Formula; Space group; Method; Result
monoclinic Rb3TlPu2Te6; C2/m; r²SCAN+rVV10; volume per atom 38.8 Å3/atom
Np(SeO3)2; P21/c; r²SCAN; "VB effective density of states at 300 K 5e+20 cm^-3; separation of the two highest valence bands in the VBM spin channel 0.00 eV; E_VBM − E_VBM(opposite spin) 0.93 eV"